Calculated properties

When a Zn atom (bonded to 4 O; 3.50 Å from the defect) at an O vacancy (charge 0; the missing O was bonded to 1 In, 1 Ga and 2 Zn; nearest metals Zn at 1.6 Å, Zn at 1.7 Å, In at 2.2 Å, Ga at 2.4 Å and Zn at 2.8 Å) in amorphous In-Ga-Zn-O (In:Ga:Zn = 1:3:6) is calculated with LAK on r2SCAN geometries (remark: such values missed their lab check; a learned potential made the glass), the C_Q(⁶⁷Zn) is 13.0 MHz.
When a Zn atom (bonded to 4 O; to 5 O without the defect; 2.31 Å from the defect) at an O vacancy (charge 0; the missing O was bonded to 2 In and 2 Zn; nearest metals Zn at 1.7 Å, In at 1.9 Å, In at 2.3 Å, Zn at 2.3 Å and Zn at 2.9 Å) in amorphous indium zinc oxide with an atomic In:Zn ratio of 1:5 is calculated with HSE06 on r2SCAN geometries (remark: such values missed their lab check; a learned potential made the glass; it may ionize in a larger cell), the C_Q(⁶⁷Zn) is 14.0 MHz.
We ran LAK on r2SCAN geometries on a Zn atom (bonded to 4 O; 3.46 Å from the defect) at an O vacancy (charge +2; the missing O was bonded to 1 Ga and 3 Zn; nearest metals Zn at 2.3 Å, Zn at 2.4 Å, Zn at 2.5 Å, Ga at 3.1 Å and Zn at 3.4 Å) in amorphous Ga-Zn oxide (Ga:Zn = 1:5) (remark: such values missed their lab check; a learned potential made the glass; includes a lasting rearrangement of the glass) and found that its C_Q(⁶⁷Zn) is 33.6 MHz.
When a Zn atom (bonded to 4 O; 3.82 Å from the defect) at an O vacancy with one H 2.5 Å away (charge -1; as H on metal; the missing O was bonded to 1 In and 3 Zn; the metals nearest to the vacant site are In at 1.6 Å, Zn at 1.8 Å, Zn at 1.8 Å, Zn at 2.1 Å and In at 3.4 Å) in amorphous In-Zn oxide (In:Zn = 1:2) is calculated with HSE06 on r2SCAN geometries (remark: such values missed their lab check; a learned potential made the glass; it may ionize in a larger cell; metals trap two of the electrons, and in HSE06 such forms are almost never as stable as charge +1), the C_Q(⁶⁷Zn) is -21.4 MHz.